DFT results

Q: What does RPBE give for Nb diffusion along the coincidence interface of Cu(111) with β-Si3N4(0001) (matched at 9:1 surface cells, rotated by 0°, Si3N4 strained by -0.3% and -0.3%) (remark: the same calculation in r2SCAN missed its lab check; an idealized interface)?
A: The energy of the substitutional Nb above the most stable state of Nb there is 0.03 eV, the energy of the pair of substitutional Nb and a vacancy on Cu sites above the most stable state of Nb there is 0.00 eV and the energy of the Nb interstitial or interstitialcy above the most stable state of Nb there is 0.26 eV.

Q: What does RPBE give for Nb diffusion along the Σ3(111)[11̄0] symmetric tilt GB in bcc Mo (remark: the same calculation in r2SCAN missed its lab check)?
A: The energy of the substitutional Nb above the most stable state of Nb there is 0.00 eV, the energy of the pair of substitutional Nb and a vacancy on Mo sites above the most stable state of Nb there is 0.79 eV and the energy of the Nb interstitial or interstitialcy above the most stable state of Nb there is 0.88 eV.